Calculated properties

Within DFT-r2SCAN, tetragonal strontium cobalt copper germanide (SrCoCuGe2) (I-4m2, no. 119) is found to have a formation energy per atom of -0.35 eV/atom.

Within r2SCAN+rVV10, monoclinic cesium rubidium bromide (CsRb5Br6) (C2/m, no. 12) is found to have a formation energy per atom of -1.98 eV/atom.

Within DFT-r2SCAN, VCuSn2 (P4/nmm) is found to have a formation energy per atom of 0.11 eV/atom.

rhombohedral Pd-Pt-Cu compound PdPt2Cu (R-3m, no. 166) was studied in DFT-r2SCAN, where its formation energy per atom equals -0.11 eV/atom.

Within DFT-r2SCAN, Ca3Ga3Al (C2/m) is found to have a formation energy per atom of -0.52 eV/atom.

triclinic silver lead neptunium bromide (Ag2PbNpBr8) (P-1, no. 2) was studied in r2SCAN+rVV10, where its formation energy per atom equals -1.06 eV/atom.

monoclinic ordered GaTeBr0.5Cl0.5 (Cm, no. 8) was studied in r2SCAN+rVV10, where its formation energy per atom equals -0.72 eV/atom.

Within DFT-r2SCAN, La2Ni2Pd (P4/mbm) is found to have a formation energy per atom of -0.41 eV/atom.